Ag2O4SiZn(100) slab in I-4, no. 82, thickness t = 12.4 Å by LDA => electron affinity 5.85 eV